crystal & symmetry & functional & result \\
\hline
HfTa4C3 & R-3m & r²SCAN, intrinsic part, bands filled at 300 K & r2SCAN SHC -958 ħ/e S/cm; σ_SH (r2SCAN, spin ∥ spin current) 23 ħ/e S/cm \\
Au2MoO4 & C222 & r²SCAN+rVV10 & mass density 8.46 g cm⁻³; E_compound − E_competing phases 161 meV per atom; crystal binding energy relative to isolated atoms 4.65 eV per atom \\
tetragonal Li2Zn3Ge3O4N4 & P-4 & HSE06 hybrid DFT & calculated energy gap 3.68 eV \\
orthorhombic Li6CaPb2Bi & Immm & r2SCAN meta-GGA & average volume per atom 24.0 Å³/atom \\